Calculated properties

crystal	space group	system	functional	remark	result
beta-Ga₂O₃	C2/m, no. 12	(Li_Ga + Be_Ga) complex, charge 0, spin 1/2, on the Ga site with 4 O at a mean 1.84 Å and the Ga site with 4 O at a mean 1.84 Å, about C1 symmetry, nucleus: O with 2 Ga at 1.87 to 1.96 Å and 1 Li at 1.93 Å, with the most spin	r2SCAN on HSE06 geometries	-	¹⁷O CQ -7.66 MHz; ∫(ρ↑ − ρ↓) dV over the atom's Voronoi cell 0.598 electrons
uncovered (100) face of Si₀.₅Ge₀.₅, reconstructed into asymmetric dimers with primitive (2×2) periodicity	-	C atom (bonded to O and 2 C, and to Ge of the surface) of intact adsorbed acetylacetone (enol), coverage 0.82 per nm²	r2SCAN+rVV10	one random arrangement of the alloy	bond distance R(C–O) 1.43 Å; length of the shortest carbon–carbon bond 1.49 Å; maximum bond distance r_max(C–C) 1.51 Å; C(adsorbate)-Ge(surface) bond distance 2.04 Å; height z (z = 0 at the top heavy atom of the adsorbate-free surface) 1.5 Å
rhombohedral AlLaO₃	-	Sr_La center, charge -1, atom: O with 2 Al at 1.89 Å, 1 Sr at 2.58 Å and 3 La at 2.66 to 2.78 Å, 2.6 Å from the defect	r²SCAN	-	net Bader charge on O in the ground state -1.58 e; Δq_Bader(O) relative to the pristine bulk -0.03 e
an extra W atom in amorphous Ga2O3	-	Fermi level at mid-gap	DD-PBE0 on r2SCAN geometries	not checked against measurements; a learned potential made the glass; a higher charge may be more stable; charge or spin leaves the guest in some cells	thermodynamically stable charge state 5 e
rs-SrO (16-f.u. supercell, 2 Sr replaced with Ba)	-	one quasi-random cell, stress-free, space group Fmmm, pseudocubic axes a ≤ b ≤ c, single domain at 0 K and fixed strain	r2SCAN+rVV10 with PBEsol's Born charges and ε∞	this method missed its lab check	mean static relative permittivity 20.2; static dielectric constant along a 20.1; static relative permittivity along the b axis 20.1; static permittivity parallel to the c axis 20.3
nickel silicide (Ni₃Si)	Pm-3m, no. 221	vacancy-assisted lithium migration, on Ni's site, paired with a vacancy of Ni	RPBE on r2SCAN geometries	the same calculation in r2SCAN missed its lab check; an upper bound	extrinsic diffusion activation energy (fixed vacancy concentration) 0.80 eV
monoclinic HfO₂	-	(Ta_Hf + Ca_Hf) complex, in its lowest form at each charge	HSE	the pair may not be bound; not checked against measurements	relaxation volume in charge state -3 with the Fermi level at the valence band maximum 10.6 Å3; relaxation volume of the defect with charge -3, electron chemical potential at the CBM 10.5 Å3
gaseous CuCl(OH)	-	name: chloro(hydroxo)copper	G0W0@ωB97X-D3(BJ)//ωB97X-D3(BJ)	not checked against measurements	binding energy of the occupied level numbered 13 from the HOMO, degenerate sets counted once 13.9 eV; binding energy of the occupied level numbered 14 from the HOMO, degenerate sets counted once 14.1 eV; binding energy of the occupied level numbered 15 from the HOMO, degenerate sets counted once 14.7 eV; binding energy of the occupied level numbered 16 from the HOMO, degenerate sets counted once 15.1 eV; binding energy of the occupied level numbered 17 from the HOMO, degenerate sets counted once 15.3 eV; binding energy of the occupied level numbered 18 from the HOMO, degenerate sets counted once 17.6 eV
gaseous Ti(OiPr)4	-	name: tetraisopropoxotitanium (TTIP)	binary-encounter-Bethe (BEB) theory on G0W0 levels//ωB97X-D3(BJ)	not checked against measurements	ionization rate constant Kiz for Maxwellian electrons at Te = 2 eV 8.7e-16 m³/s; ionization rate constant Kiz for Maxwellian electrons at Te = 3 eV 7.8e-15 m³/s; ionization rate constant Kiz for Maxwellian electrons at Te = 5 eV 5.5e-14 m³/s; ionization rate constant Kiz for Maxwellian electrons at Te = 10 eV 3e-13 m³/s
Pca2_1 ZrO₂ (010) slab in vacuum (2 cation layers)	-	polar axis c, bare	one-shot HSE06 on r2SCAN+rVV10 orbitals and geometries	not checked against measurements; it may have no barrier to the lower form; only metastable; the k-mesh can miss a band edge	electron affinity measured from the bulk EC to the mean of the two surface vacuum levels 2.32 eV
FE KNbO₃ (tetragonal, P4mm, (001) orientation) between the Ni-terminated faces of two NiAl(001) electrodes shorted together	-	16 cation planes thick, ending in NbO2 below and KO above, CsCl-type NiAl strained to fit the film, abrupt single-domain model, polarized toward the top interface, reached by spontaneous reversal from the opposite polarity, at the interface that the polarization points away from	r2SCAN+rVV10	not checked against measurements	area-normalised count of contacts from film niobium to electrode aluminum 6.3 per nm²; shortest distance from a film niobium atom to an electrode aluminum atom 3.35 Å; mean contact distance between the film's niobium and the electrode's aluminum atoms 3.35 Å
4H-SiC	P6₃mc, no. 186	(Oᵢ + Cl_C) complex, 4H polytype, charge -1, on the C site with 4 Si at 1.89 Å	r²SCAN	-	atoms-in-molecules (AIM) charge of one carbon atom 3.5 Å from the defect's center -2.75 e; average net Bader charge of 2 carbon atoms at a distance of 3.6 Å from the defect centre -2.79 e; atoms-in-molecules (AIM) charge of one carbon atom 3.8 Å from the defect's center -2.71 e; average net Bader charge of 2 silicon atoms at a distance of 4.5 Å from the defect centre 2.76 e; atoms-in-molecules (AIM) charge of one carbon atom 4.8 Å from the defect's center -2.72 e